Simulation summary

| compound | system | method | remark | result |
|---|---|---|---|---|
| Cu2O(111) (clean surface) | C atom (in C11H19O2; bonded to 4 C; one of 2 alike) of reacted 2,2,6,6-tetramethyl-3,5-heptanedione (enol) (split into C11H19O2 (on Cu) and H (on O)), at a coverage of 0.81/nm² | r2SCAN ΔSCF on r2SCAN+rVV10 geometries | not checked against measurements; another termination may be more stable; the surface is metastable, as it has a lower form; includes a rearrangement of the slab; other products may be lower | core-level C 1s binding-energy shift (relative to C bonded to 4 C in gaseous Hthd, a mean over 2 such atoms) -0.26 eV; initial-state part of the C 1s shift (relative to C bonded to 4 C in gaseous Hthd, a mean over 2 such atoms) 0.99 eV; final-state (screening) part of the C 1s shift (relative to C bonded to 4 C in gaseous Hthd, a mean over 2 such atoms) -1.25 eV |
| H3PO4-induced splitting of AlCl2(H2O)-PH2 (AlP model cluster) at its Al–P bond under aqueous conditions | 3 extra explicit H2O, [etchant] = 1 M, incoming ligand coordinates to the metal first | PBE0-D3(BJ)/SMD//B3LYP-D4 | this method missed its lab check; the vibrations don't confirm a saddle; includes the metal's uptake of water; the metal may hold too few waters | ΔG_TS2 relative to the free reactants (Al-O bond forming, T = 25 °C) -31.5 kJ/mol |